atomic H adsorbed on Ru(0001) precovered with 4.9 C2H5 per nm², 1.02 nm² cell | rev-vdW-DF2 (remark: the layer has a lower arrangement that the search missed; the search may have missed a lower arrangement of the layer) | net charge of the adsorbed species by Bader analysis: -0.26 e | ΔWF on adsorption: 0.04 eV | ω_max of the adsorbate (harmonic): 1106 cm^-1
Al(N(CH3)2)3 adsorbed on Al-terminated RuAl(100) precovered with 11.2 F per nm², 1.61 nm² cell | rev-vdW-DF2 (remark: the layer rearranges into a higher form than its reference, and a lower one may exist; the search may have missed a lower arrangement of the layer) | net charge of the adsorbed species by Bader analysis: 0.33 e | ΔWF on adsorption: -1.34 eV | ω_max of the adsorbate (harmonic): 3113 cm^-1
EtCpH adsorbed on Si-terminated NiSi2(111) precovered with 13.0 Si per nm², 1.15 nm² cell, EtCpH: 1-ethylcyclopentadiene | rev-vdW-DF2 (remark: the surface itself rearranges) | net charge of the adsorbed species by Bader analysis: -1.14 e | ΔWF on adsorption: -0.58 eV | ω_max of the adsorbate (harmonic): 3089 cm^-1
XeF2 adsorbed on fluorinated rutile SnO2(110) with 4.7 terminal and 4.7 bridging F per nm², coverage 0.78 × 10¹⁴ cm⁻², molecular state | r2SCAN+rVV10 | net charge of the adsorbed species by Bader partitioning: 0.02 e | vacuum level shift upon adsorption: -0.21 eV
I adatom on Ni/Si-terminated NiSi(111) with 2.6 PF3 per nm² preadsorbed, simulation cell of 1.16 nm² in the surface plane | rev-vdW-DF2 | net charge of the adsorbed species by Bader analysis: -0.41 e | ΔWF on adsorption: 0.04 eV | ω_max of the adsorbate (harmonic): 129 cm^-1
Ir(CH2CHCH2)(CO) adsorbed on Ir(100) | rev-vdW-DF2 | net charge of the adsorbed species by Bader analysis: -0.18 e | adsorption-induced work function change at a coverage of one adsorbate per 1.19 nm²: -0.50 eV | ω_max of the adsorbate (harmonic): 3020 cm^-1
CHC(CH)N(ads) on CoSi2(110) with Co/Si termination | rev-vdW-DF2 | net charge of the adsorbed species by Bader analysis: -2.79 e | adsorption-induced work function change at a coverage of one adsorbate per 1.21 nm²: -0.26 eV | ω_max of the adsorbate (harmonic): 2986 cm^-1
O atom adsorbed on Mo(321) at an O precoverage of 7.8 nm⁻², simulation cell of 1.67 nm² in the surface plane | rev-vdW-DF2 (remark: the layer rearranges into a higher form than its reference, and a lower one may exist) | net charge of the adsorbed species by Bader analysis: -1.07 e | ΔWF on adsorption: 0.04 eV | ω_max of the adsorbate (harmonic): 548 cm^-1
atomic H adsorbed on Rh(211) precovered with 1.7 (MeCp) per nm², simulation cell of 1.78 nm² in the surface plane | rev-vdW-DF2 (remark: the layer has a lower arrangement that the search missed) | net charge of the adsorbed species by Bader analysis: -0.20 e | ΔWF on adsorption: 0.05 eV | ω_max of the adsorbate (harmonic): 1288 cm^-1
atomic N adsorbed on GaN(0001), with three Cl for every four top Ga atoms, coverage 0.95 per nm² | r2SCAN+rVV10 (remark: the slab has an unscreened polarization field; at best metastable, as a reacted form is lower in r2SCAN+rVV10; a bond of the surface opens) | net charge of the adsorbed species by Bader partitioning: -0.73 e | vacuum level shift upon adsorption: -0.02 eV | absolute Hirshfeld spin moment of the adsorbate: 0.56 μ_B
Al(CH3)2 on Al/Rh-terminated RhAl(110) in the presence of preadsorbed CH2CHCH2 (3.0 × 10¹⁴ cm⁻²), simulation cell of 1.01 nm² in the surface plane | rev-vdW-DF2 | net charge of the adsorbed species by Bader analysis: 0.48 e | ΔWF on adsorption: 0.31 eV | ω_max of the adsorbate (harmonic): 3032 cm^-1
adsorbed SiCl4 on Si-terminated Mo3Si(110) carrying 4.4 pre-adsorbed Cl per nm², simulation cell of 1.35 nm² in the surface plane | rev-vdW-DF2 | net charge of the adsorbed species by Bader analysis: -0.02 e | ΔWF on adsorption: -0.43 eV | ω_max of the adsorbate (harmonic): 598 cm^-1